Simulation summary

Within RPBE//r²SCAN+rVV10, the reaction O-H* + O-Ga(OH)2* → (O)2Ga(OH)* + H2O (condensation; following O-H* + GaMe3 → O-GaMe2* + CH4 and then O-GaMe2* + H2O → O-GaMe(OH)* + CH4 and then O-GaMe(OH)* + H2O → O-Ga(OH)2* + CH4; the grafted Ga is bonded to one O and one OH of the surface) on β-phase Ga2O3(010) surface after hydroxylation, with areal densities of 5.8 nm⁻² for terminal OH and 5.8 nm⁻² for bridging OH (1.37 nm² cell) (remark: not checked against measurements; a higher saddle may lie on the way; may be largely strain) is found to have an E_a of 0.46 eV and a reverse activation barrier measured from the adsorbed final state of 0.04 eV. The reaction O-Mn(EtCp)* + H2O → O-Mn(OH)* + EtCpH (co-reactant's ligand exchange; following O-H* + Mn(EtCp)2 → O-Mn(EtCp)* + EtCpH; the grafted Mn is bonded to one O and one OH of the surface) on α-cristobalite SiO2(101) with 4.9 single silanols per nm² (1.63 nm² cell) was studied in ωB97M-V//r²SCAN+rVV10 (remark: r2SCAN+rVV10 missed its lab check on barriers), where its activation energy from the adsorbed state equals 0.92 eV, its E_TS − E(separated reactants) equals 0.12 eV, its reverse activation barrier measured from the adsorbed final state equals 0.74 eV and its ΔE‡_overall, largest rise from any state to a subsequent one, desorption step included equals 1.00 eV.